According to GFN1-xTB (tight binding), ordered Ga₁.₅Al₀.₅O₃ (space group R32, #155) (ordered, space group R32, 50% unlike pairs) has a relative energy vs. R3 ordering of 6.349 meV/atom.

At the r²SCAN+D3(BJ) level, Ga₃ScO₆ (space group R-3, #148) (ordered, space group R-3, 50% unlike pairs) shows a relative energy vs. R3 ordering of 4.711 meV/atom.

According to DFT (PBE), ordered In₀.₅Ga₁.₅O₃ (space group R-3, #148) (ordered, space group R-3, 12% unlike pairs) has a relative energy vs. R3 ordering of 1.917 meV/atom.

According to DFT (PBEsol), ScInAl2O6 (space group R32) (R32 order with 100% unlike pairs) has a relative energy vs. R3 ordering of 4.254 meV/atom.

At the SevenNet-l3i5 (machine-learned potential) level, Li2NbTaO6 (space group R-3) (R-3 order with 0% unlike pairs) shows a relative energy vs. R3 ordering of -1.758 meV/atom.

According to DFT (PBE), ScIn₃O₆ (space group R32, #155) (ordered, space group R32, 50% unlike pairs) has a relative energy vs. R3 ordering of 1.203 meV/atom.

According to DFT (PBE), KLiNb₂O₆ (space group R3m, #160) (ordered, space group R3m, 20% unlike pairs) has a relative energy vs. R3 ordering of 309.3 meV/atom.

At the MACE-MPA-0+D3(BJ) (machine-learned potential) level, ordered Ga₀.₅Al₁.₅O₃ (space group R-3, #148) (ordered, space group R-3, 50% unlike pairs) shows a relative energy vs. R3 ordering of 3.478 meV/atom.